Computed values

Task: estimate the DFT-r2SCAN result for Ta6VAl in Pm-3.
Answer: Im ε_inter at ħω = 0.5 eV 102, Im ε_inter at ħω = 0.75 eV 71, Im ε_inter at ħω = 1 eV 61, Im ε_inter at ħω = 1.25 eV 48, Im ε_inter at ħω = 1.5 eV 40 and Im ε_inter at ħω = 2 eV 27